Computed values

vdW-DF3-opt2 predicts that the (11-20) surface of Sc4GaC2Sb in P-6m2 (8.3 Å film) (remark: doubtful: it includes the strain energy of another functional's geometry) has a surface energy of 1.53 J/m2. PET-OMAD-S (machine-learned potential) predicts that tetragonal Pt5WZn4(101) surface in P4/mmm (8.3 Å thin film) has a surface energy of 1.96 J/m2.